(100) Co₂Pd surface in Immm, No. 71, film thickness 6.5 Å by DFT (PBEsol) => mean nearest-neighbor separation 2.406 Å, vertical distance between the film's topmost and bottommost nuclei 5.229 Å, shortest nearest-neighbor distance 2.346 Å
(100) CuAl₅ surface in Cmmm, No. 65, film thickness 3.9 Å by DFT (PBEsol) => mean nearest-neighbor separation 2.594 Å, vertical distance between the film's topmost and bottommost nuclei 2.827 Å, shortest nearest-neighbor distance 2.553 Å
(11-20) In₂ScAlAs₄ surface in P3m1, No. 156, film thickness 6.3 Å by DFT (PBEsol) => mean nearest-neighbor separation 2.541 Å, vertical distance between the film's topmost and bottommost nuclei 4.798 Å, shortest nearest-neighbor distance 2.409 Å
SnGeS2Se2 in Pm, sheet, 2 layers by PBE+D3(BJ) => mean nearest-neighbor separation 2.523 Å, z_max − z_min of the atomic positions 8.904 Å, mean layer spacing 5.872 Å
(11-20) In₂PSb surface in R3m, No. 160, film thickness 6.7 Å by DFT (PBE) => mean nearest-neighbor separation 2.638 Å, vertical distance between the film's topmost and bottommost nuclei 5.269 Å, shortest nearest-neighbor distance 2.540 Å
(11-20) NiAs-type aluminum arsenide surface, film thickness 9.4 Å by DFT (PBEsol) => mean nearest-neighbor separation 2.538 Å, vertical distance between the film's topmost and bottommost nuclei 8.125 Å, shortest nearest-neighbor distance 2.494 Å
(110) sodium chloride surface, film thickness 4.0 Å by DFT (PBEsol) => mean nearest-neighbor separation 2.636 Å, vertical distance between the film's topmost and bottommost nuclei 2.054 Å, shortest nearest-neighbor distance 2.636 Å
(110) barium yttrium tantalate surface in Fm-3m, No. 225, film thickness 8.9 Å by r2SCAN meta-GGA => mean nearest-neighbor separation 2.149 Å, vertical distance between the film's topmost and bottommost nuclei 8.508 Å, shortest nearest-neighbor distance 1.859 Å